a-(Zr0.88Hf0.12)O2
functional: r2SCAN+rVV10
remark: a learned potential made the glass
density ρ: 6.076 g/cm3
Young's modulus E: 136 GPa
average coordination number of the cations: 6.59
avg. bond length: 2.135 Å
formation energy relative to the pure elements: -3.67 eV atom⁻¹

Ni–Zr–Al metallic glass (77 at.% Ni, 16 at.% Zr and 7 at.% Al)
functional: r2SCAN
remark: a learned potential made the glass
density ρ: 8.221 g/cm3
CN_avg: 12.1
avg. bond length: 2.588 Å
formation energy relative to the pure elements: -0.255 eV atom⁻¹

amorphous niobium aluminum oxide (Al/(Nb+Al) = 0.23)
functional: r2SCAN+rVV10
remark: a learned potential made the glass
density ρ: 4.061 g/cm3
Young's modulus E: 75.6 GPa
average coordination number of the cations: 5.26
avg. bond length: 1.919 Å
formation energy relative to the pure elements: -2.90 eV atom⁻¹

a-SbTe (atomic ratio Sb:Te = 50:50)
functional: r2SCAN+rVV10
remark: a learned potential made the glass
density ρ: 5.914 g/cm3
Young's modulus E: 20.7 GPa
CN_avg: 2.69
avg. bond length: 2.900 Å
formation energy relative to the pure elements: 0.0294 eV atom⁻¹

a-AlCaSiPOx (Al:Ca:Si:P = 31:25:25:19)
functional: r2SCAN+rVV10
remark: a learned potential made the glass
density ρ: 2.745 g/cm3
Young's modulus E: 78.3 GPa
average coordination number of the cations: 4.72
avg. bond length: 1.922 Å
formation energy relative to the pure elements: -3.07 eV atom⁻¹

a-AlZrHfSiOx (Al:Zr:Hf:Si = 47:30:15:8)
functional: r2SCAN+rVV10
remark: a learned potential made the glass
density ρ: 5.027 g/cm3
Young's modulus E: 143 GPa
average coordination number of the cations: 5.44
avg. bond length: 1.971 Å
formation energy relative to the pure elements: -3.41 eV atom⁻¹

a-Hf-La-O-N (cation ratio Hf:La = 59:41, N/(N+O) = 0.45)
functional: r2SCAN+rVV10
remark: a learned potential made the glass
density ρ: 8.094 g/cm3
Young's modulus E: 107 GPa
average coordination number of the cations: 5.84
avg. bond length: 2.294 Å
formation energy relative to the pure elements: -2.77 eV atom⁻¹

a-Si-Al-O-N (cation ratio Si:Al = 59:41, N/(N+O) = 0.29)
functional: r2SCAN+rVV10
remark: a learned potential made the glass
density ρ: 2.861 g/cm3
Young's modulus E: 144 GPa
average coordination number of the cations: 4.18
avg. bond length: 1.746 Å
formation energy relative to the pure elements: -2.44 eV atom⁻¹

a-Ge–Te–Se (18 at.% Ge, 44 at.% Te and 38 at.% Se)
functional: r2SCAN+rVV10
remark: a learned potential made the glass
density ρ: 4.942 g/cm3
Young's modulus E: 17.3 GPa
CN_avg: 2.43
avg. bond length: 2.552 Å
formation energy relative to the pure elements: -0.0370 eV atom⁻¹

amorphous Co84B16
functional: r2SCAN
remark: a learned potential made the glass
density ρ: 8.495 g/cm3
CN_avg: 12.2
avg. bond length: 2.424 Å
formation energy relative to the pure elements: 0.0596 eV atom⁻¹

amorphous Ge64Zr21Ti9Bi6 oxide
functional: r2SCAN+rVV10
remark: a learned potential made the glass
density ρ: 4.473 g/cm3
Young's modulus E: 65.2 GPa
average coordination number of the cations: 4.66
avg. bond length: 1.902 Å
formation energy relative to the pure elements: -2.24 eV atom⁻¹

amorphous B44Si39P17 oxide
functional: r2SCAN+rVV10
remark: a learned potential made the glass
density ρ: 2.129 g/cm3
Young's modulus E: 41.1 GPa
average coordination number of the cations: 3.62
avg. bond length: 1.511 Å
formation energy relative to the pure elements: -2.64 eV atom⁻¹